Computed values

When HfF4 + CH3CH(CH3)OH → Hf(CH3CH(CH3)O)F3 + HF (protonolysis, gas phase) is calculated with ωB97X-D3(BJ), the reacting Hf-F bond length in reactant 1 is 1.90 Å, the Mayer bond order in reactant 1 of the Hf–F bond involved in the reaction is 0.98, the Hirshfeld stockholder charge of the first reactant's hafnium atom is 1.07 e, the reacting H-O bond distance in reactant 2 is 0.96 Å and the Mayer bond order of the second reactant's reacting hydrogen–oxygen bond is 0.98.

We ran PBEsol ΔSCF on r2SCAN+rVV10 geometries on a surface In atom (bonded to 5 O, and to N of the adsorbate; 1.1 Å below the adsorbate-free surface's top heavy atom; one of 2 alike) beside the adsorbed product of the step O-H* + Ti(NMe2)4 → O-Ti(NMe2)3* + HNMe2 on hydroxylated bixbyite In2O3(111) surface with 3.4 bridging OH groups per nm² (adsorption density 0.56 nm⁻²) (remark: its lab check passed, but had no case like this; its calibration, in a metal, may not carry over; the product may have lower forms) and found that its BE(In 3d5/2) relative to E_vac of the surface prior to adsorption (single-line experimental calibration) is 448.06 eV.